Calculated properties

NaCuAl2Te4 (C2) was studied in DD-RSH-CAM with spin-orbit coupling, where its calculated energy gap equals 2.63 eV.
AlN (aluminum nitride) (Pbam) was studied in DD-RSH-CAM, where its calculated energy gap equals 6.34 eV. In experiments on AlN (wurtzite, P63mc), the band gap is 6.28 eV (300 K).
LaPaO4 (I41/amd) was studied in DD-r2SCANH with spin-orbit coupling, where its calculated energy gap equals 4.99 eV.
ZnAl2SnP4 (I-42m) was studied in DFT (r2SCAN), where its calculated energy gap equals 1.54 eV.
Cu2ZnIn2S5 (Cm) was studied in hybrid DFT (HSE06), where its calculated energy gap equals 1.19 eV.
Within hybrid DFT (HSE06), Zn3CoS4 (P-43m) is found to have a calculated energy gap of 3.33 eV.
Sr2Pb (Fm-3m) was studied in G0W0 with spin-orbit coupling, where its calculated energy gap equals 0.71 eV.
Within hybrid DFT (HSE06), Cs2(NO3)(N3) (R3m) is found to have a calculated energy gap of 4.32 eV.
Pt2IrTeSe5 (Pm) was studied in hybrid DFT (HSE06), where its calculated energy gap equals 0.54 eV.
Within hybrid DFT (HSE06), As2Te2Se (P2_1/c) is found to have a calculated energy gap of 0.98 eV. When As2Te2Se (amorphous) is measured, the optical gap is 0.89 eV (optical absorption edge).
sillenite Bi12AlO20 was studied in DFT (r2SCAN), where its calculated energy gap equals 0.00 eV.
Within hybrid DFT (HSE06), RbErMgCl6 (P312) (remark: 4f levels left out) is found to have a calculated energy gap of 6.86 eV.
Fe6As4O15 (P-1) was studied in hybrid DFT (HSE06), where its calculated energy gap equals 2.62 eV.
Si41C39 (P-4) was studied in hybrid DFT (HSE06), where its calculated energy gap equals 1.82 eV.
Cs2Si2Te5 (P213) was studied in r2SCAN+rVV10, where its calculated energy gap equals 1.77 eV.
Within DFT (r2SCAN), Ba6Sn2OS (P2_1/c) is found to have a calculated energy gap of 0.68 eV.